| crystal | symmetry | system | method | remark | enthalpy of formation [eV/atom] |
|---|---|---|---|---|---|
| InB2PAs2 | P3m1 | - | MACE-MPA-0 (machine-learned potential) | - | 0.14 |
| KZn₄BiO₃ | P6̄m2 | - | DFT-PBE | - | -0.89 |
| ZrSiC2 | P63mc | - | r²SCAN+rVV10 | - | -0.10 |
| Ta2Co3P | P63/mmc | - | DFT-PBE | - | -0.51 |
| Zn₄STe₃ | Pmm2 | - | DFT-PBEsol | - | -0.47 |
| SrAl₂SnO₆ | I4̄2m | - | MS2 | doubtful: it includes the strain energy of another functional's geometry | -2.52 |
| Ge₂VSbS₅ | P3m1 | - | DFT (LDA) | - | -0.47 |
| PbVBO₄ | Cmce | - | PBE+U | - | -2.35 |
| LaAgO₂ | P6̄m2 | - | RPBE | doubtful: it includes the strain energy of another functional's geometry | -1.84 |
| InB₃P₄ | R3m | - | DFT-PBE | - | -0.15 |
| Ru₆MoSi₆ | P6/mmm | - | r²SCAN+rVV10 | - | -0.24 |
| HfTiS₄ | Pc | - | DFT (LDA) | - | -1.55 |
| CoPd | Pm3̄m | - | DFT-PBEsol | - | 0.21 |
| ZrSSe | - | sheet | PET-MAD-S 1.6 (machine-learned potential) | - | -1.68 |
| In₂PAs | R3̄m | - | DFT-PBE | - | -0.02 |
| PdPtSi₂ | P2₁/m | - | WC | doubtful: it includes the strain energy of another functional's geometry | -0.67 |